Calculated properties

[the Bethe-Salpeter equation (on r²SCAN's bands)] KNa3H4 (space group R-3m): BSE binding energy of the lowest singlet exciton = 1.034 eV, energy separation from S1 to the first bright excitonic state = 0.000 meV, total oscillator strength of the lowest bright exciton = 4.23 per nm³, lowest bright exciton oscillator strength for optimally polarised light = 6.3 per nm³, exciton singlet–triplet splitting = 326.8 meV